First-principles data

1. bare α-quartz SiO2(0001), dangling bonds closed as Si–O–Si bridges, etch step (*O)SiF3 + Cl2(g) → *OCl + SiClF3(g) (Cl2 breaking the last Si-O back bond; once the site has reacted with 3 HF), 1.44 nm² cell: r2SCAN+rVV10 length of the new O-Cl bond in the product 1.69 Å